Calculated properties

Crystal & Space group & System & Method & Remark & Substitution energy E_sub [eV] \\
\hline
Nb2C & P-3m1 & Zr substituting for Nb, 1 in 18 & PBEsol & - & 0.02 \\
CoMn2TiO6 & R3 & Sn_Mn (site 1 of 2), 1/8 substitution & PBEsol & doubtful: two programs disagree under PBEsol & 1.24 \\